First-principles data

## V3SnO8 (Immm)
DFT-r2SCAN results
density of states within about 0.4 eV of the Fermi level: 0.242 states/eV per atom
spin polarisation near the Fermi level: 99.88 %
highest zone-centre vibration of the computed cell: 781.2 cm⁻¹
largest spin moment on one atom: 0.954 μB

## PtCuTe4 (P2/m)
WC results
density of states within about 0.4 eV of the Fermi level: 0.539 states/eV per atom

## Sr3FeCu2O6 (C2/m)
DFT-PBEsol results
density of states within about 0.4 eV of the Fermi level: 0.174 states/eV per atom
spin polarisation near the Fermi level: -23.88 %
shear modulus (Hill average): 61.17 GPa
Young's modulus (Hill average): 156.7 GPa
largest spin moment on one atom: 2.513 μB
Poisson's ratio (Hill average): 0.281

## La3SbBiAs (C2/c)
HISS+SOC results
density of states within about 0.4 eV of the Fermi level: 0.111 states/eV per atom